We ran HSE06@PBE on ordered Mg<sub>0.25</sub>Cd<sub>0.5</sub>Zn<sub>0.25</sub>S (P3m1) (+1.6% uniaxial strain along [11-20]) and found that its calculated band gap is 2.38 eV.
We ran PBEsol on As1 Bi4 I1 O4 (C2/m) (+1.5% uniaxial strain along [100]) and found that its first-shell O bond distance (max.) is 2.398 Å and its mean lateral strain ε<sub>lat</sub> is -0.328 %.
When a 2D form of Mo1 Te2 (+1.2% uniaxial strain along a shortest lattice vector) is calculated with PBEsol, the E<sub>vac</sub> − E<sub>VBM</sub> is 4.96 eV.
We ran LDA on Ag1 Al1 Cu2 (P-6m2) and found that its formation energy is -0.04 eV/atom.